{"formula": "Cs4RbKSb2", "sg": "P-6m2", "xc": "vdW-DF3-opt2", "remark": "doubtful: it includes the strain energy of another functional's geometry", "ΔE_f [eV atom⁻¹]": -0.46}
{"formula": "Fe2PdB2", "sg": "P4/mbm", "xc": "GGA-PBEsol", "ΔE_f [eV atom⁻¹]": -0.18}